Simulation summary

formula & symmetry & theory & density [g/cm³] & energy above competing phases [meV/atom] & cohesive energy [eV/atom] & states at Fermi level [per eV per atom] \\
\hline
Sb2SnSr & R-3m, No. 166 & r2SCAN+rVV10 & 5.79 & 217 & 3.16 & 0.61 \\